Al1 In1 O3 (Cm, monoclinic) by DFT (PBE) -> mean first-shell distance at the In site 2.159 angstrom
B5 In1 N3 Sb3 (C2, monoclinic) by PBE+D3(BJ) -> mean first-shell distance at the In site 2.253 angstrom